When a neutral Mn interstitial in CaMnF6 (R-3) (32-atom cell, from the pure elements) is calculated with HSE (remark: doubtful: it includes the strain energy of another functional's geometry), the defect formation energy is -3.43 eV.

When Sr_i (q = 0) in Pd6Ca8Sr (R-3) (30-atom cell, from the pure elements) is calculated with r²SCAN, the defect formation energy is 0.49 eV.

When a neutral Cu vacancy in Ti2Ni3Cu (P-3m1) (36-atom cell, from the pure elements) is calculated with AM05 (remark: doubtful: it includes the strain energy of another functional's geometry), the defect formation energy is 2.02 eV.

We ran vdW-DF-cx on V_Ru (q = 0) (next to 4 Al, 3 Ta and 1 Ti) in Al3Ru6TaTi2 (P-3m1) (36-atom cell, from the pure elements) (remark: doubtful: it includes the strain energy of another functional's geometry) and found that its defect formation energy is 2.59 eV.

We ran SG4 on Sn_Bi (q = 0) in BiSnAg2Au2 (I4mm) (30-atom cell, from the pure elements) (remark: doubtful: it includes the strain energy of another functional's geometry) and found that its defect formation energy is -0.23 eV.

We ran OFR2 on V_Sr (q = 0) in BiSr2F2 (I4/mmm) (25-atom cell, from the pure elements) (remark: doubtful: it includes the strain energy of another functional's geometry) and found that its defect formation energy is 4.10 eV.

When a neutral Na-on-K antisite (next to 4 As, 3 K, 3 Na and 1 Rb) in RbK3Na2As2 (P3m1) (32-atom cell, from the pure elements) is calculated with r²SCAN+D4, the defect formation energy is 0.09 eV.

We ran GGA-PBEsol on V_Ge (q = 0) (next to 6 Zr) in ZrHfCGe (P-6m2) (32-atom cell, from the pure elements) (remark: doubtful) and found that its defect formation energy is 2.50 eV.

We ran r²SCAN+rVV10 on V_Se (q = 0) (site 2 of 4) in Pt2SnHfSe8 (C2/m) (24-atom cell, from the pure elements) and found that its defect formation energy is 2.09 eV.

When V_Ag (q = 0) in AgYSrSe3 (C2/m) (36-atom cell, from the pure elements) is calculated with r²SCAN, the defect formation energy is 0.63 eV.

We ran r²SCAN+rVV10 on V_Ru (q = 0) in CoRhRu (I4mm) (27-atom cell, from the pure elements) (remark: doubtful: it includes the strain energy of another functional's geometry) and found that its defect formation energy is 1.83 eV.

When N_i (q = 0) in SnTi4N2O (P-6m2) (32-atom cell, from the pure elements) is calculated with LDA (remark: doubtful: it includes the strain energy of another functional's geometry), the defect formation energy is 0.34 eV.

We ran HSE on V_C (q = 0) (next to 4 Si) in ordered Sn1.5Si2.5Ge3C (P1) (32-atom cell, from the pure elements) (remark: doubtful: it includes the strain energy of another functional's geometry) and found that its defect formation energy is -0.02 eV.

When Ti_Zr (q = 0) (site 2 of 2) in NbTi3Zr2N6 (Pmm2) (48-atom cell, from the pure elements) is calculated with HSE (remark: doubtful: it includes the strain energy of another functional's geometry), the defect formation energy is -0.11 eV.

When Co_Al (q = 0) (next to 6 Al, 4 Ni and 4 Ru) in Al6Ni2CoRu3 (Amm2) (24-atom cell, from the pure elements) is calculated with MS0 (remark: doubtful: it includes the strain energy of another functional's geometry), the defect formation energy is 1.74 eV.

We ran r²SCAN+SOC on Vac_Hf (q = 0) in V2TaHfGe2 (P4mm) (24-atom cell, from the pure elements) (remark: doubtful: it includes the strain energy of another functional's geometry) and found that its defect formation energy is 3.73 eV.

When Bi_Sr (q = 0) in BiSrLi (Pnma) (24-atom cell, from the pure elements) is calculated with TPSS (remark: doubtful: it includes the strain energy of another functional's geometry), the defect formation energy is 2.52 eV.

When H_i (q = 0) in ordered Cd0.875Hg0.125Se0.875Te0.125 (P3m1) (48-atom cell, from the pure elements) is calculated with HSE (remark: doubtful: it includes the strain energy of another functional's geometry), the defect formation energy is 2.19 eV.

When V_In (q = 0) (next to 12 Cu, 3 In and 1 Mg) in In3Cu8Mg (P3m1) (36-atom cell, from the pure elements) is calculated with N12 (remark: doubtful: it includes the strain energy of another functional's geometry), the defect formation energy is 1.54 eV.

We ran GGA-PBEsol on V_Ag (q = 0) in Hg2AgI5 (P1) (32-atom cell, from the pure elements) and found that its defect formation energy is 1.00 eV.

When V_Hg (q = 0) in HgSn2S3 (I4/mmm) (30-atom cell, from the pure elements) is calculated with r²SCAN+SOC (remark: doubtful: it includes the strain energy of another functional's geometry), the defect formation energy is -0.32 eV.

When V_Co (q = 0) (6-fold site) in Co7Zr4Ge3Si3 (R3m) (34-atom cell, from the pure elements) is calculated with BEEF-vdW (remark: doubtful: it includes the strain energy of another functional's geometry), the defect formation energy is 2.69 eV.

When Al_Ti (q = 0) in AlTi3Mg2S8 (R-3m) (28-atom cell, from the pure elements) is calculated with GGA-PBEsol, the defect formation energy is 0.86 eV.

We ran MACE-MPA-0 (machine-learned potential) on V_Pd (q = 0) (site 1 of 3) in Pd5Zr3 (P4/mmm) (32-atom cell, Zr-rich) and found that its defect formation energy is 1.22 eV.

When a neutral Y vacancy (9-fold site) in Y2I3 (C2/m) (30-atom cell, I-rich) is calculated with r²SCAN (remark: doubtful: it includes the strain energy of another functional's geometry), the defect formation energy is -1.92 eV.

We ran GGA-PBEsol on V_Zr (q = 0) in TaZrC2 (C2/m) (32-atom cell, from the pure elements) and found that its defect formation energy is 6.63 eV.

When V_Nb (q = 0) in Co3IrNb2 (P6_3/mmc) (36-atom cell, from the pure elements) is calculated with GGA-PBEsol, the defect formation energy is 2.96 eV.

We ran PET-OMat-S (machine-learned potential) on a neutral Si interstitial in Ge3Si2 (I-4m2) (30-atom cell, Si-rich) and found that its defect formation energy is 3.31 eV.

We ran r²SCAN+D3(BJ) on a neutral N vacancy in V3GaN (Cmcm) (30-atom cell, from the pure elements) and found that its defect formation energy is 3.58 eV.

When V_P (q = 0) in Sc4PS4 (I4/m) (36-atom cell, from the pure elements) is calculated with r²SCAN+rVV10, the defect formation energy is 3.24 eV.

When a neutral W-on-Mo antisite in Nb2W2MoC5 (P3m1) (40-atom cell, from the pure elements) is calculated with r²SCAN, the defect formation energy is 0.00 eV.

We ran PET-OMat-S+D3(BJ) (machine-learned potential) on a neutral Se vacancy in Ga2TeSe (P-6m2) (32-atom cell, from the pure elements) (remark: doubtful: the cell, or its vacuum, may be too small for this result) and found that its defect formation energy is 3.07 eV.